Simulation summary

With r²SCAN+rVV10, we obtain for the cubic BeS(110)/cuprite Cu<sub>2</sub>O(110) interface a work of separation (WoS) of 0.897 J/m2, a shortest film–substrate distance of 1.58 angstrom and an interface dipole potential step ΔV of 0.128 eV.